Crystal, Space group, Method, Remark, Formation energy per atom [eV per atom]
ZrSn3SSe7, "P3m1, #156", r²SCAN+D3(BJ), -, -0.74
TiW, "Pmm2, #25", LDA, -, 0.03
KI2, "C2/m, #12", PET-OMAD-S (machine-learned potential), -, -1.11
AlWCN, P3m1, MS2, doubtful: it includes the strain energy of another functional's geometry, -0.21
In2Al2N3P, C2, r2SCAN, -, -0.66
Zr2VAl3, "R-3m, #166", AM05, doubtful: it includes the strain energy of another functional's geometry, -0.41
BaMg2As2, "I4/mmm, #139", OFR2, -, -1.02
MgSn2S2Se, "Immm, #71", AM05, -, -0.64
Y4NO3, "Pm-3m, #221", HSE06, -, -2.65
BaAs3, C2/m, WC, doubtful: it includes the strain energy of another functional's geometry, -0.62
In5Sb3Te3, "Pmm2, #25", LAK, doubtful: it includes the strain energy of another functional's geometry, -0.38
Ga3BP4, Pmm2, PBEsol, -, -0.30